crystal & system & theory & remark & result \\
\hline
H interstitial in amorphous In-W-O (In:W = 14:1) & 156-atom cell, configuration 4 & r2SCAN & a learned potential made the glass; not checked against measurements; the RPA puts such levels lower in energy & transition level below conduction band (+1/-1, between each charge's most stable site, counting only the hydride at -1) -1.29 eV \\
O_i defect in amorphous In-Ga-Zn oxide, cation ratio In:Ga:Zn = 2:1:1 & site whose q = 0 relaxed structure is a peroxide, cation distances 2.01 Å (Ga) and 2.18 Å (In) for one O, 2.20, 2.21 and 2.60 Å (all In) for the other & HISS & a learned potential made the glass; not checked against measurements, and a related check on crystals missed; a single hole may be bound too weakly; one site in one model; includes a lasting rearrangement of the glass & transition level below conduction band (-1/-2) 1.72 eV; transition level above valence band (-1/-2) 1.65 eV \\
N on O's site in amorphous InGaZnO4 (cooled at 270 K/ps) & at an O site originally bonded to Ga at 1.87 Å, Ga at 1.92 Å, In at 2.18 Å, Zn at 2.22 Å & HSE06 & a learned potential made the glass; not checked against measurements, and a related check on crystals missed; a single hole may be bound too weakly; one site in one model; may include the glass's own relaxation; includes a lasting rearrangement of the glass & transition level below conduction band (+1/0) 0.55 eV; transition level above valence band (+1/0) 1.76 eV \\
interstitial O in amorphous In-Ga-Zn oxide (In:Ga:Zn = 2:1:3) & at a site where it rests at charge 0 as a peroxide ion, with O bonded to Zn at 1.95 Å, Zn at 2.13 Å, In at 2.24 Å, and O bonded to Zn at 2.02 Å, Ga at 2.16 Å, Zn at 2.47 Å & DD-PBE0 & a learned potential made the glass; not checked against measurements, and a related check on crystals missed; a single hole may be bound too weakly; one site in one model; a lower form of another sort isn't counted & transition level below conduction band (0/-1) 0.44 eV; transition level below conduction band (-1/-2) 1.88 eV; transition level above valence band (-1/-2) 1.12 eV \\